Calculated properties

According to r2SCAN+D3(BJ), Mo3W2S5Se5 in #8 has a formation energy of -0.87 eV/atom.
At the DFT (PBEsol) level, GeSb4Se4 in #164 (remark: doubtful: it includes the strain energy of another functional's geometry) shows a formation energy of -0.18 eV/atom.
According to r2SCAN meta-GGA, Mg2Rh3In in P4/mmm has a formation energy of -0.53 eV/atom.
According to DFT (PBEsol), U2O2Te in I4/mmm has a formation energy of -2.14 eV/atom.
At the DFT-LDA level, Al2Ga6N7P in #156 (remark: doubtful: it includes the strain energy of another functional's geometry) shows a formation energy of -0.77 eV/atom.
According to r2SCAN+rVV10, nickel selenide (NiSe) in #164 has a formation energy of -0.27 eV/atom. In the lab, NiSe (phase not stated) shows a formation enthalpy of -74.9 kJ/mol (298 K).
At the r2SCAN+SOC level, AuPtCa2 in #11 shows a formation energy of -0.90 eV/atom.
According to BEEF-vdW, NbTaFeS6 in #1 has a formation energy of -0.90 eV/atom.
At the HSE06+D3(BJ) level, an ultrathin sheet of Hf2SeTe3 in #6 (layer number N = 1) (remark: doubtful: it includes the strain energy of another functional's geometry) shows a formation energy of -0.92 eV/atom.
At the MACE-MPA-0 (machine-learned potential) level, AlGa2AsTe3 in #8 shows a formation energy of -0.37 eV/atom.
According to r2SCAN meta-GGA, Pt6Ni2Sr4Si7Ge in #121 has a formation energy of -0.86 eV/atom.
At the WC level, HgCdMg2SeTe3 in #6 (remark: doubtful: it includes the strain energy of another functional's geometry) shows a formation energy of -0.58 eV/atom.
At the BLYP level, Cu15In4 in P4/mmm (remark: doubtful: it includes the strain energy of another functional's geometry) shows a formation energy of 0.17 eV/atom.
According to r2SCAN+rVV10, Sn4PtIr in #123 has a formation energy of -0.41 eV/atom.
According to vdW-DF3-opt1, Sr4SSe3 in P2/c (remark: doubtful: it includes the strain energy of another functional's geometry) has a formation energy of -2.21 eV/atom.
At the DFT-LDA level, Al4YMg in #164 (remark: doubtful: it includes the strain energy of another functional's geometry) shows a formation energy of -0.29 eV/atom.